Simulation summary

1. Co<sub>7</sub>Ag in #187: HSE (remark: doubtful: the cell isn't fully relaxed) computed energy band gap 0.00 eV
2. In<sub>3</sub>RhIr<sub>2</sub>Zr<sub>3</sub> in #189: optB88-vdW (remark: doubtful: it includes the strain energy of another functional's geometry) ΔH<sub>f</sub> -0.63 eV atom⁻¹
3. FeWB<sub>2</sub> in #62, uniaxial strain ∥ [001]: +2%: r²SCAN atomic volume 9.2 Å^3/atom
4. ordered BeCl<sub>1.5</sub>I<sub>0.5</sub> in #8: GLLB-SC (remark: doubtful) hole effective mass (harmonic mean over directions) 6.198 m_e
5. Hg<sub>3</sub>Cd<sub>3</sub>Se<sub>5</sub>Te in #156: GGA-PBEsol length of lattice vector a 4.373 Å, unit cell dimension c 21.41 Å, density ρ 6.844 g/cm³, mean NN distance 2.660 Å
6. K<sub>2</sub>CaSe<sub>2</sub> in #164: r²SCAN average electron effective mass 0.28 m_e
7. MgSnPbSe<sub>3</sub> in #107: PET-OMAD-S (machine-learned potential) atomic volume 25.4 Å^3/atom
8. Ba2TiPbO6 in P4/mmm: r2SCAN+rVV10 (remark: doubtful: it includes the strain energy of another functional's geometry) ΔH<sub>f</sub> -2.74 eV atom⁻¹